Calculated properties

[transition-state theory on ωB97M-V//r2SCAN+rVV10 with a CCSD(T) cluster correction] OH-terminated amorphous SiO2 (4.1 OH/nm²), reaction O-H* + SiH4 → O-SiH3* + H2 (first ligand exchange), periodic surface cell, 1.45 nm² (remark: r2SCAN+rVV10 missed its lab check on barriers; one patch of a glass that a learned potential made): log10 of the number of barrier crossings per second per free site from the gas at 1 Torr, 100 °C = -17.0, log10 of the number of barrier crossings per second per free site from the gas at 1 Torr, 200 °C = -13.0, log10 of the number of barrier crossings per second per free site from the gas at 1 Torr, 300 °C = -10.4, log10 of the number of barrier crossings per second per free site from the gas at 1 Torr, 400 °C = -8.5, log10[k(100 °C)/s⁻¹], starting from the adsorbed state = -12.1, log10[k(200 °C)/s⁻¹], starting from the adsorbed state = -7.2